| Crystal | Case | Functional | Remark | Result |
|---|---|---|---|---|
| amorphous In-Ga mixed oxide with a molar In-to-Ga ratio of 2:1 | In atom (bonded to 5 O; to 6 O without the defect; 2.09 Å from the defect) at an O vacancy (charge 0; the missing O was bonded to 2 In and 2 Ga; nearest metals In at 1.8 Å, Ga at 1.8 Å, In at 2.1 Å, Ga at 2.3 Å and Ga at 3.7 Å) | r2SCAN | such values missed their lab check, which had only other elements; a learned potential made the glass; the sign means little, as η is near 1 | ¹¹⁵In NMR quadrupolar coupling parameter C_Q 255 MHz; quadrupole asymmetry parameter η 0.94 |
| amorphous In-Ga-Zn oxide (In:Ga:Zn = 3:1:1) | In atom (bonded to 5 O; to 6 O without the defect; 2.28 Å from the defect) at an O vacancy with one H 2.8 Å away (charge -1; as H on metal; the missing O was bonded to 3 In; the metals nearest to the vacant site are In at 1.6 Å, In at 1.8 Å, In at 2.3 Å, In at 3.2 Å and Ga at 3.6 Å) | LAK on r2SCAN geometries | such values missed their lab check, which had only other elements; a learned potential made the glass; it may ionize in a larger cell; metals trap two of the electrons, and in HSE06 such forms are almost never as stable as charge +1 | ¹¹⁵In NMR quadrupolar coupling parameter C_Q -365 MHz |
| non-crystalline In2O3 | In atom (bonded to 5 O; to 6 O without the defect; 2.34 Å from the defect) at interstitial H (charge -1; as a hydroxyl; nearest metals In at 2.3 Å, In at 2.6 Å, In at 2.7 Å, In at 2.9 Å and In at 3.0 Å) | LAK on r2SCAN geometries | such values missed their lab check, which had only other elements; a learned potential made the glass; metals trap two of the electrons, and in HSE06 such forms are almost never as stable as charge +1; includes a lasting rearrangement of the glass; the sign means little, as η is near 1 | ¹¹⁵In NMR quadrupolar coupling parameter C_Q 157 MHz |
| amorphous In-Zn oxide (In:Zn = 2:1) | In atom (bonded to 5 O; to 6 O without the defect; 2.39 Å from the defect) at an O vacancy (charge 0; the missing O was bonded to 4 In; nearest metals In at 1.7 Å, In at 2.4 Å, In at 2.5 Å, In at 2.8 Å and Zn at 3.7 Å) | r2SCAN | such values missed their lab check, which had only other elements; a learned potential made the glass; includes a lasting rearrangement of the glass | ¹¹⁵In NMR quadrupolar coupling parameter C_Q -71 MHz; quadrupole asymmetry parameter η 0.15 |
| amorphous In-Zn mixed oxide with a molar In-to-Zn ratio of 5:1 | In atom (bonded to 5 O; to 6 O without the defect; 2.36 Å from the defect) at an O vacancy holding two H (charge 0; as two H on metals; the missing O was bonded to 3 In; nearest metals In at 1.8 Å, In at 2.3 Å, In at 2.4 Å, In at 3.1 Å and In at 3.3 Å) | LAK on r2SCAN geometries | such values missed their lab check, which had only other elements; a learned potential made the glass | ¹¹⁵In NMR quadrupolar coupling parameter C_Q 93 MHz |
| non-crystalline InGaZnO4 | In atom (bonded to 6 O; to 5 O without the defect; 2.79 Å from the defect) at an O vacancy holding two H (charge 0; as one H on metal and a hydroxyl; the missing O was bonded to 3 In; nearest metals In at 2.0 Å, In at 2.2 Å, In at 2.3 Å, Zn at 3.0 Å and In at 3.2 Å) | LAK on r2SCAN geometries | such values missed their lab check, which had only other elements; a learned potential made the glass; includes a lasting rearrangement of the glass; the sign means little, as η is near 1 | ¹¹⁵In NMR quadrupolar coupling parameter C_Q -189 MHz |
| amorphous In-Ga-Zn oxide (In:Ga:Zn = 10:1:1) | In atom (bonded to 6 O; 3.31 Å from the defect) at an O vacancy with one H 3.1 Å away (charge -1; as H on metal; the missing O was bonded to 4 In; the metals nearest to the vacant site are In at 1.7 Å, In at 1.9 Å, In at 2.2 Å, In at 3.1 Å and In at 3.7 Å) | r2SCAN | such values missed their lab check, which had only other elements; a learned potential made the glass; it may ionize in a larger cell; metals trap two of the electrons, and in HSE06 such forms are almost never as stable as charge +1 | ¹¹⁵In NMR quadrupolar coupling parameter C_Q 155 MHz; quadrupole asymmetry parameter η 0.37 |
| amorphous InGaZnO_x (In/Ga/Zn molar ratio 2/1/3) | In atom (bonded to 6 O at 2.18 to 2.24 Å), defect-free quenched configuration #4 | HSE06 on r2SCAN geometries | such values missed their lab check, which had only other elements; a learned potential made the glass; the sign means little, as η is near 1 | ¹¹⁵In NMR quadrupolar coupling parameter C_Q -138 MHz |
| amorphous In-Ga-Zn oxide (In:Ga:Zn = 4:1:1) | In atom (with a share of the trapped electrons; neighbours O at 2.12, 2.20, 2.28 and 2.36 Å; nearest metal In at 3.16 Å; 1.87 Å from the defect) at an O vacancy holding one H (charge -1; as H on metal; the missing O was bonded to 4 In; nearest metals In at 1.9 Å, In at 1.9 Å, In at 2.2 Å, In at 2.7 Å and In at 3.9 Å) | HSE06 on r2SCAN geometries | such values missed their lab check, which had only other elements; a learned potential made the glass; it may ionize in a larger cell; metals trap two of the electrons, and in HSE06 such forms are almost never as stable as charge +1 | ¹¹⁵In NMR quadrupolar coupling parameter C_Q -260 MHz; quadrupole asymmetry parameter η 0.66 |
| amorphous InGaZnO_x (In/Ga/Zn molar ratio 2/1/1) | In atom (bonded to 7 O; 3.93 Å from the defect) at an O vacancy (charge 0; the missing O was bonded to 3 In and 1 Zn; nearest metals In at 1.8 Å, Zn at 2.1 Å, In at 2.3 Å, In at 2.3 Å and Ga at 3.3 Å) | LAK on r2SCAN geometries | such values missed their lab check, which had only other elements; a learned potential made the glass; the sign means little, as η is near 1 | ¹¹⁵In NMR quadrupolar coupling parameter C_Q 241 MHz |
| amorphous InGaZnO_x (In/Ga/Zn molar ratio 3/2/1) | In atom (bonded to 6 O at 2.13 to 2.40 Å), defect-free quenched configuration #7 | HSE06 on r2SCAN geometries | such values missed their lab check, which had only other elements; a learned potential made the glass | ¹¹⁵In NMR quadrupolar coupling parameter C_Q 126 MHz |
| amorphous In-Zn oxide (In:Zn = 1:1) | In atom (bonded to 6 O; 3.65 Å from the defect) at an O vacancy holding two H (charge +2; as one H on metal and a hydroxyl; the missing O was bonded to 2 In and 2 Zn; nearest metals Zn at 1.9 Å, In at 2.1 Å, Zn at 2.6 Å, In at 3.0 Å and In at 3.6 Å) | LAK on r2SCAN geometries | such values missed their lab check, which had only other elements; a learned potential made the glass; the sign means little, as η is near 1 | ¹¹⁵In NMR quadrupolar coupling parameter C_Q 132 MHz |
| amorphous In-Ga oxide (In:Ga = 3:1) | In atom (bonded to 6 O at 2.12 to 2.38 Å), defect-free, quenched sample 5 | r2SCAN | such values missed their lab check, which had only other elements; a learned potential made the glass | ¹¹⁵In NMR quadrupolar coupling parameter C_Q -176 MHz; quadrupole asymmetry parameter η 0.43 |